Relaxed structures from a DFT study of Nb at the coincidence interface of Mo(110) with N-terminated WC-type TaN(0001)

They can include metastable forms and reference structures, such as a clean host or a free molecule. Learned potentials proposed many of the starting structures, and made any amorphous part.

A slab (Mo88N56NbTa42), relaxed in r2SCAN with the first 43 atoms held:
187
Lattice="0 7.7175 0 -13.6428 0 0 0 0 34.03" pbc="T T F"
Ta -7.311 0.34 13.397
Ta -13.247 1.516 13.412
Ta -2.503 2.002 13.376
Ta -5.38 2.527 13.371
Ta -8.296 3.112 13.43
Ta -0.578 4.255 13.393
Ta -3.467 4.739 13.373
Ta -6.343 5.292 13.394
Ta -12.262 6.477 13.447
Ta -1.54 6.986 13.381
Ta -4.421 7.488 13.366
Ta -10.272 0.92 13.471
Ta -11.268 3.704 13.487
Ta -9.288 5.874 13.455
N -6.949 1.996 14.668
N -7.91 4.771 14.691
N -5.987 6.945 14.685
N -8.869 7.511 14.684
N -12.034 0.483 14.808
N -1.248 0.929 14.797
N -4.09 1.382 14.767
N -9.873 2.564 14.752
N -13.005 3.226 14.801
N -2.207 3.646 14.785
N -5.044 4.138 14.751
N -0.305 5.943 14.792
N -3.147 6.373 14.777
N -10.993 5.407 14.867
Mo -2.553 1.939 16.229
Mo -5.4 2.187 16.242
Mo -0.736 4.326 16.245
Mo -3.5 4.634 16.224
Mo -1.613 6.983 16.233
Mo -4.436 7.294 16.222
Mo -13.432 1.659 16.27
Mo -9.119 4.539 16.331
Mo -6.352 4.677 16.347
Mo -12.505 6.724 16.314
Mo -10.798 1.793 16.408
Mo -8.129 2.03 16.39
Mo -9.86 7.12 16.394
Mo -7.203 7.239 16.376
Mo -11.783 4.179 16.456
N -1.129 0.95 6.517
N -4.053 1.507 6.498
N -6.98 2.057 6.526
N -12.824 3.149 6.547
N -2.103 3.709 6.507
N -5.028 4.264 6.503
N -7.954 4.81 6.543
N -0.155 5.908 6.532
N -3.077 6.467 6.5
N -6.005 7.02 6.512
N -11.851 0.389 6.557
N -9.903 2.597 6.565
N -10.877 5.35 6.566
N -8.929 7.562 6.555
Ta -2.457 2.037 7.53
Ta -5.387 2.59 7.529
Ta -3.432 4.795 7.524
Ta -6.365 5.344 7.542
Ta -1.482 6.996 7.542
Ta -4.409 7.551 7.522
Ta -7.343 0.38 7.557
Ta -10.27 0.921 7.598
Ta -13.18 1.476 7.572
Ta -8.321 3.133 7.577
Ta -11.241 3.676 7.6
Ta -0.509 4.236 7.557
Ta -9.296 5.885 7.591
Ta -12.211 6.433 7.588
N -1.174 0.915 9.124
N -4.11 1.458 9.104
N -7.051 2.009 9.132
N -2.151 3.668 9.114
N -5.091 4.213 9.109
N -0.198 5.879 9.14
N -3.13 6.421 9.106
N -6.072 6.968 9.118
N -11.9 0.366 9.166
N -9.968 2.568 9.173
N -12.867 3.125 9.156
N -8.026 4.767 9.15
N -10.935 5.325 9.175
N -8.999 7.525 9.162
Ta -7.361 0.352 10.521
Ta -13.203 1.473 10.536
Ta -2.483 2.011 10.494
Ta -5.409 2.554 10.494
Ta -8.336 3.112 10.543
Ta -0.534 4.226 10.519
Ta -3.458 4.762 10.489
Ta -6.385 5.311 10.509
Ta -1.508 6.977 10.504
Ta -4.433 7.515 10.487
Ta -10.284 0.916 10.566
Ta -11.256 3.676 10.572
Ta -9.31 5.872 10.559
Ta -12.229 6.434 10.555
N -4.101 1.441 11.929
N -2.164 3.663 11.944
N -5.073 4.197 11.937
N -3.132 6.407 11.933
N -6.044 6.954 11.939
N -11.914 0.385 12.007
N -1.191 0.92 11.956
N -7.022 2.002 11.951
N -9.959 2.572 12.016
N -12.885 3.145 11.994
N -8.001 4.765 11.974
N -10.94 5.336 12.027
N -0.218 5.893 11.974
N -8.982 7.523 11.99
Mo -0.849 0.589 18.501
Mo -6.304 0.715 18.496
Mo -3.577 0.695 18.471
Mo -1.767 3.203 18.494
Mo -7.241 3.284 18.495
Mo -4.485 3.284 18.481
Mo -13.59 5.709 18.542
Mo -8.167 5.831 18.527
Mo -2.668 5.81 18.478
Mo -5.398 5.86 18.478
Mo -11.8 0.557 18.596
Mo -9.061 0.664 18.605
Mo -12.711 3.118 18.617
Mo -9.973 3.198 18.622
Mo -10.879 5.732 18.607
Mo -5.416 1.987 20.744
Mo -2.695 1.957 20.733
Mo -3.605 4.546 20.724
Mo -4.507 7.122 20.74
Mo -1.793 7.096 20.743
Mo -13.616 1.931 20.77
Mo -10.87 1.926 20.81
Mo -8.127 1.948 20.785
Mo -11.791 4.497 20.809
Mo -9.034 4.508 20.795
Mo -0.89 4.516 20.761
Mo -6.318 4.554 20.756
Mo -12.705 7.068 20.782
Mo -9.949 7.077 20.804
Mo -7.217 7.106 20.764
Mo -11.792 0.65 23
Mo -9.043 0.658 23.006
Mo -6.326 0.664 22.994
Mo -3.615 0.655 22.975
Mo -0.888 0.655 22.983
Mo -12.707 3.227 22.994
Mo -9.958 3.226 23.018
Mo -7.225 3.245 23.014
Mo -4.515 3.233 22.979
Mo -1.802 3.232 22.969
Mo -13.618 5.8 22.988
Mo -10.877 5.799 23.007
Mo -8.14 5.808 23.012
Mo -5.42 5.806 22.984
Mo -2.704 5.804 22.974
Mo -13.611 1.95 25.221
Mo -10.881 1.943 25.231
Mo -5.412 1.951 25.224
Mo -2.695 1.95 25.211
Mo -11.793 4.521 25.241
Mo -9.06 4.515 25.242
Mo -3.623 4.543 25.225
Mo -0.882 4.519 25.207
Mo -12.704 7.088 25.235
Mo -9.968 7.096 25.228
Mo -7.213 7.066 25.234
Mo -4.517 7.095 25.235
Mo -1.788 7.09 25.216
Mo -8.127 1.942 25.256
Mo -6.315 4.521 25.253
Mo -3.558 0.723 27.305
Mo -0.864 0.698 27.339
Mo -7.243 3.197 27.334
Mo -4.509 3.196 27.318
Mo -1.794 3.264 27.34
Mo -8.248 5.772 27.332
Mo -2.624 5.806 27.331
Mo -11.791 0.629 27.354
Mo -9.077 0.643 27.355
Nb -6.318 0.627 27.436
Mo -9.994 3.196 27.357
Mo -12.715 3.262 27.352
Mo -10.856 5.783 27.364
Mo -0.013 5.819 27.353

A slab (Mo89N56NbTa42), relaxed in r2SCAN with the first 43 atoms held:
188
Lattice="0 7.7175 0 -13.6428 0 0 0 0 34.03" pbc="T T F"
Ta -7.311 0.34 13.397
Ta -13.247 1.516 13.412
Ta -2.503 2.002 13.376
Ta -5.38 2.527 13.371
Ta -8.296 3.112 13.43
Ta -0.578 4.255 13.393
Ta -3.467 4.739 13.373
Ta -6.343 5.292 13.394
Ta -12.262 6.477 13.447
Ta -1.54 6.986 13.381
Ta -4.421 7.488 13.366
Ta -10.272 0.92 13.471
Ta -11.268 3.704 13.487
Ta -9.288 5.874 13.455
N -6.949 1.996 14.668
N -7.91 4.771 14.691
N -5.987 6.945 14.685
N -8.869 7.511 14.684
N -12.034 0.483 14.808
N -1.248 0.929 14.797
N -4.09 1.382 14.767
N -9.873 2.564 14.752
N -13.005 3.226 14.801
N -2.207 3.646 14.785
N -5.044 4.138 14.751
N -0.305 5.943 14.792
N -3.147 6.373 14.777
N -10.993 5.407 14.867
Mo -2.553 1.939 16.229
Mo -5.4 2.187 16.242
Mo -0.736 4.326 16.245
Mo -3.5 4.634 16.224
Mo -1.613 6.983 16.233
Mo -4.436 7.294 16.222
Mo -13.432 1.659 16.27
Mo -9.119 4.539 16.331
Mo -6.352 4.677 16.347
Mo -12.505 6.724 16.314
Mo -10.798 1.793 16.408
Mo -8.129 2.03 16.39
Mo -9.86 7.12 16.394
Mo -7.203 7.239 16.376
Mo -11.783 4.179 16.456
Nb -4.735 5.913 5.425
N -5.063 4.252 6.318
N -3.128 6.453 6.329
N -6.034 6.998 6.335
N -1.163 0.921 6.488
N -4.086 1.495 6.459
N -7.02 2.048 6.482
N -12.845 3.125 6.545
N -2.154 3.719 6.49
N -7.976 4.811 6.524
N -0.195 5.886 6.517
N -8.939 7.564 6.537
N -11.858 0.39 6.562
N -9.943 2.592 6.554
N -10.908 5.343 6.568
Ta -2.489 2.017 7.445
Ta -5.391 2.576 7.548
Ta -8.289 3.12 7.512
Ta -0.542 4.236 7.53
Ta -7.287 0.364 7.587
Ta -10.257 0.906 7.572
Ta -13.224 1.446 7.566
Ta -11.251 3.673 7.588
Ta -3.425 4.768 7.643
Ta -6.394 5.318 7.647
Ta -9.28 5.896 7.559
Ta -12.254 6.434 7.58
Ta -1.532 6.977 7.582
Ta -4.427 7.591 7.649
N -1.17 0.902 9.121
N -4.119 1.471 9.124
N -7.035 2 9.118
N -12.873 3.12 9.144
N -2.15 3.68 9.124
N -5.077 4.227 9.094
N -8.009 4.77 9.145
N -0.204 5.884 9.134
N -3.135 6.43 9.1
N -6.05 6.97 9.112
N -8.991 7.522 9.15
N -11.907 0.355 9.163
N -9.974 2.561 9.163
N -10.937 5.315 9.165
Ta -7.362 0.352 10.517
Ta -13.202 1.47 10.532
Ta -2.479 2.013 10.484
Ta -5.411 2.559 10.492
Ta -8.339 3.109 10.528
Ta -0.531 4.225 10.515
Ta -3.454 4.764 10.504
Ta -6.386 5.312 10.519
Ta -1.505 6.979 10.504
Ta -4.431 7.522 10.505
Ta -10.287 0.912 10.557
Ta -11.257 3.671 10.566
Ta -9.312 5.869 10.551
Ta -12.229 6.43 10.552
N -4.099 1.45 11.93
N -7.025 2.003 11.946
N -2.16 3.66 11.944
N -5.074 4.198 11.941
N -3.13 6.409 11.94
N -6.046 6.955 11.942
N -11.914 0.384 12.004
N -1.191 0.921 11.954
N -9.958 2.57 12.01
N -12.885 3.144 11.993
N -8.006 4.762 11.969
N -10.939 5.333 12.024
N -0.217 5.892 11.973
N -8.983 7.521 11.985
Mo -0.846 0.587 18.5
Mo -6.305 0.713 18.494
Mo -3.575 0.688 18.474
Mo -1.766 3.2 18.495
Mo -7.239 3.283 18.494
Mo -4.483 3.281 18.48
Mo -13.589 5.704 18.544
Mo -8.165 5.828 18.525
Mo -2.664 5.806 18.477
Mo -5.4 5.856 18.477
Mo -11.802 0.552 18.596
Mo -9.061 0.662 18.605
Mo -12.706 3.114 18.619
Mo -9.973 3.196 18.625
Mo -10.877 5.73 18.611
Mo -5.415 1.984 20.74
Mo -2.687 1.956 20.734
Mo -3.6 4.543 20.729
Mo -4.499 7.123 20.733
Mo -1.785 7.088 20.745
Mo -13.616 1.925 20.777
Mo -10.867 1.92 20.818
Mo -8.127 1.943 20.787
Mo -11.796 4.488 20.81
Mo -9.034 4.502 20.796
Mo -6.316 4.549 20.759
Mo -0.88 4.512 20.761
Mo -12.7 7.065 20.787
Mo -9.952 7.064 20.801
Mo -7.215 7.102 20.768
Mo -11.791 0.645 23.009
Mo -3.603 0.649 22.955
Mo -0.879 0.649 22.985
Mo -9.043 0.659 23.003
Mo -6.319 0.658 22.98
Mo -12.7 3.219 23.008
Mo -9.964 3.226 23.009
Mo -7.219 3.245 23.009
Mo -4.506 3.221 22.973
Mo -1.797 3.224 22.983
Mo -13.617 5.794 22.999
Mo -10.866 5.795 23.018
Mo -8.137 5.809 23.013
Mo -5.425 5.789 22.981
Mo -2.693 5.796 22.965
Mo -13.609 1.942 25.245
Mo -8.146 1.927 25.178
Mo -5.435 1.955 25.215
Mo -2.69 1.957 25.199
Mo -11.786 4.506 25.249
Mo -3.622 4.542 25.222
Mo -0.876 4.517 25.234
Mo -9.963 7.064 25.228
Mo -7.197 7.07 25.232
Mo -4.494 7.095 25.156
Mo -1.795 7.108 25.241
Mo -10.863 1.913 25.263
Mo -9.025 4.482 25.252
Mo -6.315 4.513 25.266
Mo -12.699 7.08 25.25
Mo -3.682 0.716 27.342
Mo -9.954 3.157 27.327
Mo -1.81 3.239 27.341
Mo -4.407 3.294 27.315
Mo -8.245 5.708 27.334
Mo -2.715 5.862 27.311
Mo -11.783 0.62 27.364
Mo -8.975 0.569 27.357
Mo -0.888 0.684 27.355
Mo -12.67 3.24 27.361
Mo -10.859 5.779 27.353
Mo -0.001 5.784 27.357
Mo -6.752 1.785 27.52
Mo -5.881 7.182 27.525

A slab (Mo88N56NbTa42), relaxed in r2SCAN with the first 43 atoms held:
187
Lattice="0 7.7175 0 -13.6428 0 0 0 0 34.03" pbc="T T F"
Ta -7.311 0.34 13.397
Ta -13.247 1.516 13.412
Ta -2.503 2.002 13.376
Ta -5.38 2.527 13.371
Ta -8.296 3.112 13.43
Ta -0.578 4.255 13.393
Ta -3.467 4.739 13.373
Ta -6.343 5.292 13.394
Ta -12.262 6.477 13.447
Ta -1.54 6.986 13.381
Ta -4.421 7.488 13.366
Ta -10.272 0.92 13.471
Ta -11.268 3.704 13.487
Ta -9.288 5.874 13.455
N -6.949 1.996 14.668
N -7.91 4.771 14.691
N -5.987 6.945 14.685
N -8.869 7.511 14.684
N -12.034 0.483 14.808
N -1.248 0.929 14.797
N -4.09 1.382 14.767
N -9.873 2.564 14.752
N -13.005 3.226 14.801
N -2.207 3.646 14.785
N -5.044 4.138 14.751
N -0.305 5.943 14.792
N -3.147 6.373 14.777
N -10.993 5.407 14.867
Mo -2.553 1.939 16.229
Mo -5.4 2.187 16.242
Mo -0.736 4.326 16.245
Mo -3.5 4.634 16.224
Mo -1.613 6.983 16.233
Mo -4.436 7.294 16.222
Mo -13.432 1.659 16.27
Mo -9.119 4.539 16.331
Mo -6.352 4.677 16.347
Mo -12.505 6.724 16.314
Mo -10.798 1.793 16.408
Mo -8.129 2.03 16.39
Mo -9.86 7.12 16.394
Mo -7.203 7.239 16.376
Mo -11.783 4.179 16.456
N -1.125 0.948 6.517
N -4.049 1.505 6.497
N -6.976 2.056 6.525
N -12.82 3.147 6.547
N -2.099 3.707 6.506
N -5.025 4.263 6.503
N -7.951 4.809 6.542
N -0.152 5.906 6.531
N -3.074 6.465 6.499
N -6.001 7.018 6.511
N -11.847 0.387 6.557
N -9.899 2.595 6.564
N -10.873 5.349 6.565
N -8.925 7.561 6.554
Ta -2.455 2.037 7.529
Ta -5.386 2.59 7.528
Ta -3.431 4.795 7.523
Ta -6.364 5.344 7.542
Ta -1.481 6.996 7.541
Ta -4.408 7.551 7.521
Ta -7.342 0.38 7.556
Ta -10.269 0.92 7.598
Ta -13.179 1.475 7.572
Ta -8.32 3.133 7.576
Ta -11.24 3.676 7.6
Ta -0.507 4.236 7.557
Ta -9.295 5.885 7.591
Ta -12.21 6.433 7.588
N -1.174 0.915 9.124
N -4.11 1.458 9.104
N -7.051 2.009 9.132
N -2.151 3.669 9.113
N -5.092 4.213 9.109
N -8.027 4.767 9.15
N -0.198 5.879 9.139
N -3.13 6.421 9.105
N -6.072 6.968 9.118
N -11.9 0.367 9.166
N -9.969 2.568 9.173
N -12.867 3.125 9.156
N -10.935 5.325 9.175
N -9 7.525 9.162
Ta -7.361 0.352 10.521
Ta -13.203 1.473 10.536
Ta -2.483 2.011 10.493
Ta -5.409 2.554 10.493
Ta -8.336 3.112 10.542
Ta -0.533 4.226 10.519
Ta -3.458 4.762 10.489
Ta -6.385 5.311 10.509
Ta -1.508 6.977 10.504
Ta -4.433 7.515 10.487
Ta -10.284 0.916 10.566
Ta -11.256 3.676 10.572
Ta -9.31 5.872 10.559
Ta -12.229 6.434 10.555
N -4.101 1.441 11.929
N -2.164 3.663 11.944
N -5.073 4.196 11.937
N -3.132 6.407 11.933
N -6.044 6.954 11.939
N -11.914 0.385 12.007
N -1.191 0.92 11.956
N -7.022 2.002 11.95
N -9.959 2.572 12.016
N -12.885 3.145 11.994
N -8.001 4.765 11.974
N -10.94 5.336 12.027
N -0.218 5.893 11.973
N -8.981 7.523 11.99
Mo -0.851 0.588 18.502
Mo -6.309 0.715 18.496
Mo -3.578 0.691 18.474
Mo -1.769 3.202 18.493
Mo -7.244 3.284 18.496
Mo -4.487 3.282 18.484
Mo -13.59 5.707 18.543
Mo -8.168 5.831 18.529
Mo -2.668 5.81 18.475
Mo -5.401 5.859 18.478
Mo -11.804 0.556 18.597
Mo -9.065 0.662 18.606
Mo -12.712 3.116 18.618
Mo -9.976 3.196 18.626
Mo -10.882 5.73 18.609
Mo -5.42 1.987 20.733
Mo -2.698 1.953 20.736
Mo -3.61 4.545 20.73
Mo -4.508 7.125 20.73
Mo -1.79 7.088 20.739
Mo -13.619 1.93 20.776
Mo -10.871 1.922 20.817
Mo -8.129 1.952 20.794
Mo -11.794 4.497 20.814
Mo -9.04 4.509 20.795
Mo -0.893 4.515 20.761
Mo -6.326 4.552 20.757
Mo -12.709 7.069 20.783
Mo -9.955 7.078 20.805
Mo -7.222 7.106 20.769
Mo -11.798 0.646 23.013
Mo -9.052 0.653 23.014
Mo -6.328 0.661 22.998
Mo -3.614 0.657 22.958
Mo -0.891 0.654 22.98
Mo -12.712 3.224 23
Mo -9.969 3.224 23.024
Mo -7.236 3.234 23.013
Mo -4.516 3.236 22.969
Mo -1.8 3.228 22.974
Mo -13.626 5.795 22.991
Mo -10.885 5.796 23.005
Mo -8.15 5.806 23.01
Mo -5.43 5.8 22.985
Mo -2.709 5.807 22.976
Mo -13.62 1.946 25.238
Mo -2.703 1.939 25.203
Mo -5.402 1.957 25.227
Mo -11.805 4.521 25.227
Mo -9.06 4.533 25.249
Mo -6.325 4.532 25.236
Mo -3.606 4.521 25.225
Mo -0.887 4.509 25.231
Mo -12.714 7.081 25.233
Mo -7.236 7.083 25.244
Mo -4.511 7.087 25.22
Mo -1.793 7.092 25.218
Mo -10.895 1.94 25.259
Nb -8.128 1.97 25.321
Mo -9.969 7.089 25.253
Mo -6.292 0.591 27.346
Mo -4.445 3.225 27.328
Mo -8.196 5.813 27.345
Mo -2.689 5.836 27.348
Mo -5.416 5.862 27.324
Mo -9.086 0.53 27.384
Mo -11.829 0.608 27.364
Mo -3.611 0.666 27.356
Mo -0.901 0.693 27.352
Mo -12.688 3.213 27.379
Mo -10.105 3.23 27.363
Mo -1.839 3.236 27.359
Mo -13.618 5.765 27.356
Mo -10.91 5.771 27.373

A slab (Mo88N56NbTa42), relaxed in r2SCAN with the first 43 atoms held:
187
Lattice="0 7.7175 0 -13.6428 0 0 0 0 34.03" pbc="T T F"
Ta -7.311 0.34 13.397
Ta -13.247 1.516 13.412
Ta -2.503 2.002 13.376
Ta -5.38 2.527 13.371
Ta -8.296 3.112 13.43
Ta -0.578 4.255 13.393
Ta -3.467 4.739 13.373
Ta -6.343 5.292 13.394
Ta -12.262 6.477 13.447
Ta -1.54 6.986 13.381
Ta -4.421 7.488 13.366
Ta -10.272 0.92 13.471
Ta -11.268 3.704 13.487
Ta -9.288 5.874 13.455
N -6.949 1.996 14.668
N -7.91 4.771 14.691
N -5.987 6.945 14.685
N -8.869 7.511 14.684
N -12.034 0.483 14.808
N -1.248 0.929 14.797
N -4.09 1.382 14.767
N -9.873 2.564 14.752
N -13.005 3.226 14.801
N -2.207 3.646 14.785
N -5.044 4.138 14.751
N -0.305 5.943 14.792
N -3.147 6.373 14.777
N -10.993 5.407 14.867
Mo -2.553 1.939 16.229
Mo -5.4 2.187 16.242
Mo -0.736 4.326 16.245
Mo -3.5 4.634 16.224
Mo -1.613 6.983 16.233
Mo -4.436 7.294 16.222
Mo -13.432 1.659 16.27
Mo -9.119 4.539 16.331
Mo -6.352 4.677 16.347
Mo -12.505 6.724 16.314
Mo -10.798 1.793 16.408
Mo -8.129 2.03 16.39
Mo -9.86 7.12 16.394
Mo -7.203 7.239 16.376
Mo -11.783 4.179 16.456
N -1.128 0.947 6.517
N -4.052 1.504 6.498
N -6.979 2.055 6.526
N -12.823 3.146 6.547
N -2.102 3.706 6.507
N -5.028 4.262 6.503
N -7.953 4.808 6.543
N -0.154 5.905 6.531
N -3.077 6.464 6.499
N -6.004 7.017 6.512
N -11.85 0.387 6.557
N -9.902 2.594 6.564
N -10.876 5.348 6.565
N -8.928 7.559 6.554
Ta -2.456 2.037 7.529
Ta -5.386 2.589 7.528
Ta -3.432 4.795 7.524
Ta -6.364 5.344 7.542
Ta -1.481 6.996 7.541
Ta -4.409 7.551 7.521
Ta -7.343 0.38 7.557
Ta -10.27 0.921 7.598
Ta -13.18 1.475 7.572
Ta -8.32 3.133 7.577
Ta -11.24 3.676 7.6
Ta -0.508 4.236 7.557
Ta -9.296 5.885 7.591
Ta -12.21 6.433 7.588
N -1.174 0.915 9.124
N -4.11 1.458 9.104
N -7.051 2.01 9.132
N -2.151 3.669 9.113
N -5.091 4.213 9.109
N -8.026 4.767 9.15
N -0.198 5.879 9.139
N -3.13 6.421 9.106
N -6.072 6.968 9.118
N -11.9 0.367 9.166
N -9.968 2.568 9.173
N -12.867 3.125 9.156
N -10.934 5.325 9.175
N -8.999 7.526 9.162
Ta -7.361 0.352 10.521
Ta -13.203 1.473 10.536
Ta -2.483 2.011 10.494
Ta -5.409 2.554 10.493
Ta -8.336 3.112 10.542
Ta -0.534 4.226 10.519
Ta -3.458 4.762 10.489
Ta -6.385 5.311 10.509
Ta -1.508 6.977 10.504
Ta -4.433 7.515 10.487
Ta -10.284 0.916 10.566
Ta -11.256 3.676 10.572
Ta -9.31 5.872 10.559
Ta -12.229 6.434 10.555
N -4.101 1.441 11.929
N -2.164 3.663 11.944
N -5.073 4.197 11.937
N -3.132 6.407 11.933
N -6.044 6.954 11.939
N -11.914 0.385 12.007
N -1.191 0.92 11.956
N -7.022 2.002 11.95
N -9.959 2.572 12.016
N -12.885 3.145 11.994
N -8.001 4.765 11.974
N -10.94 5.336 12.027
N -0.217 5.893 11.973
N -8.981 7.523 11.99
Mo -0.848 0.583 18.5
Mo -6.304 0.71 18.497
Mo -3.577 0.688 18.473
Mo -1.768 3.197 18.496
Mo -7.243 3.279 18.495
Mo -4.485 3.278 18.482
Mo -13.591 5.703 18.543
Mo -8.169 5.825 18.526
Mo -2.666 5.805 18.477
Mo -5.399 5.853 18.481
Mo -11.802 0.55 18.596
Mo -9.061 0.659 18.606
Mo -12.711 3.113 18.618
Mo -9.975 3.192 18.622
Mo -10.881 5.727 18.608
Mo -2.692 1.944 20.73
Mo -5.418 1.976 20.74
Mo -3.608 4.533 20.73
Mo -4.505 7.111 20.739
Mo -1.793 7.082 20.744
Mo -13.617 1.92 20.772
Mo -10.872 1.916 20.813
Mo -8.131 1.939 20.783
Mo -11.795 4.486 20.81
Mo -9.037 4.5 20.795
Mo -6.321 4.546 20.753
Mo -0.89 4.505 20.765
Mo -12.705 7.058 20.785
Mo -9.953 7.066 20.805
Mo -7.218 7.096 20.765
Mo -11.796 0.637 23.005
Mo -9.047 0.638 23.008
Mo -6.335 0.639 22.983
Mo -3.611 0.637 22.972
Mo -0.886 0.64 22.986
Mo -12.708 3.21 23.001
Mo -9.967 3.213 23.016
Mo -7.235 3.234 23.008
Mo -4.508 3.23 22.962
Mo -1.802 3.219 22.973
Mo -13.621 5.786 22.994
Mo -10.88 5.782 23.012
Mo -8.146 5.788 23.011
Mo -5.424 5.793 22.989
Mo -2.701 5.795 22.976
Mo -13.62 1.932 25.231
Mo -10.879 1.924 25.243
Mo -8.162 1.932 25.243
Nb -5.419 1.93 25.22
Mo -2.683 1.927 25.219
Mo -11.796 4.502 25.247
Mo -3.621 4.532 25.235
Mo -0.881 4.503 25.214
Mo -12.704 7.071 25.242
Mo -9.972 7.075 25.233
Mo -4.51 7.058 25.245
Mo -1.79 7.077 25.23
Mo -9.061 4.5 25.256
Mo -6.326 4.517 25.256
Mo -7.218 7.044 25.255
Mo -3.595 0.708 27.326
Mo -7.25 3.135 27.336
Mo -2.616 5.789 27.343
Mo -11.795 0.61 27.36
Mo -9.059 0.611 27.366
Mo -6.382 0.654 27.357
Mo -0.864 0.676 27.357
Mo -12.713 3.243 27.357
Mo -9.998 3.173 27.369
Mo -4.456 3.195 27.353
Mo -1.804 3.238 27.354
Mo -10.852 5.768 27.373
Mo -8.248 5.774 27.355
Mo -0.014 5.8 27.363
